r2SCAN gives Y$_2$CoIr$_3$P$_4$ (P$\bar{4}$m2, #115) an elastic stiffness C11 of 248 GPa, an elastic stiffness C12 of 149 GPa, an elastic stiffness C13 of 136 GPa, an elastic stiffness C33 of 309 GPa, an elastic stiffness C44 of 72.6 GPa and an elastic stiffness C66 of 54.4 GPa.
r²SCAN+rVV10 gives C$_{14}$H$_{24}$CuN$_2$O$_{10}$S$_4$ (P$\bar{1}$, #2) an elastic stiffness C45 of 0.7 GPa, an elastic stiffness C46 of 1.9 GPa and an elastic stiffness C56 of -1.5 GPa.
r2SCAN gives Zr$_2$Ta$_2$C$_3$ (C2/m, #12) an elastic stiffness C44 of 159 GPa, an elastic stiffness C55 of 139 GPa, an elastic stiffness C66 of 176 GPa, an elastic stiffness C15 of 46.9 GPa, an elastic stiffness C25 of -15.0 GPa and an elastic stiffness C35 of 34.2 GPa.
r2SCAN gives Sc$_3$Mg$_2$Ag$_3$ (Immm, #71) an elastic stiffness C44 of 12.4 GPa, an elastic stiffness C55 of 50.7 GPa and an elastic stiffness C66 of 44.0 GPa.